| formula | system | method | remark | result |
|---|---|---|---|---|
| Al diffusion along the coincidence interface of Cu(111) with two sheets of graphene | supercell with 12:13 surface unit cells, rotation angle 16.1°, in-plane strains in graphene of -1.5% and -1.5% | RPBE+D4 | the same calculation in r2SCAN missed its lab check; an idealized interface | E(substitutional Al) − E(most stable Al state there) 0.00 eV; relative energy of the substitutional Al–vacancy pair on Cu sites, referenced to the most stable Al state there 1.16 eV |
| Al diffusion along the coincidence interface of Cu(111) with N-terminated wurtzite AlN(000-1) | commensurate 13:9 interface supercell, rotated 13.9°, AlN strained -2.2%/-2.2% | r²SCAN | this method missed its lab check; an idealized interface; the cell's two interfaces act on each other across the thin layer | E(substitutional Al) − E(most stable Al state there) 0.00 eV; relative energy of the substitutional Al–vacancy pair on Cu sites, referenced to the most stable Al state there 0.24 eV; ΔE of the Al interstitial or interstitialcy vs. the most stable Al configuration there 0.26 eV |
| in-plane diffusion of Al in the Σ = 7 (321)[-111] symmetric tilt grain boundary of Cu (fcc) | - | r²SCAN | this method missed its lab check | E(substitutional Al) − E(most stable Al state there) 0.00 eV; relative energy of the substitutional Al–vacancy pair on Cu sites, referenced to the most stable Al state there 0.32 eV; ΔE of the Al interstitial or interstitialcy vs. the most stable Al configuration there 0.52 eV |
| Al diffusion in bulk hcp Ru | - | r²SCAN | this method missed its lab check | E(substitutional Al) − E(most stable Al state there) 0.00 eV; relative energy of the substitutional Al–vacancy pair on Ru sites, referenced to the most stable Al state there 2.63 eV |